[PBE+D3] GaBi (F-43m), on the lattice of GaSb (remark: doubtful): density of states within about 0.2 eV of the Fermi energy = 0.069 states/eV per atom
[LDA] MgY2GeS6 (P-6m2), at 4 GPa: density of states within about 0.2 eV of the Fermi energy = 0.307 states/eV per atom
[PBEsol] monoclinic Cu4In3AlO8 (copper indium aluminum oxide) (P2/m, No. 10), pressure: 2 GPa: volume per atom = 13 Å³/atom
[vdW-DF] AuBr, sheet: calculated band gap = 0.6 eV
[PBEsol] ScAlCO (P63mc): ΔE_f = -1.8 eV atom⁻¹
[PBE] monoclinic PtPdSi2 (platinum palladium silicide) (P21/m, No. 11), biaxial ε_∥ = -3%, (001) plane: density of states within about 0.2 eV of the Fermi energy = 0.259 states/eV per atom
[r²SCAN] rock-salt scandium nitride: calculated band gap = 0.3 eV; vs experiment: band gap 0.9 eV
[PET-MAD-S 1.6 (machine-learned potential)] cubic Ag2NiSn intermetallic (F-43m, No. 216), uniaxial [001] strain of -1%: E_strained − E_unstrained = 0.007 meV per atom, uniaxial stress σ (positive in tension) = -0.006 GPa